Calculated properties

L12 Fe3Au / DFT-r2SCAN / Debye temperature derived from elastic moduli 92.85 K
monoclinic ordered Ge0.125Si0.875 [C2/m], (010) in-plane biaxial strain of +0.75% / DFT-PBEsol / energy relative to the unstrained structure 1.407 meV atom⁻¹ / average in-plane stress (σxx + σyy)/2 (tensile > 0) 1.477 GPa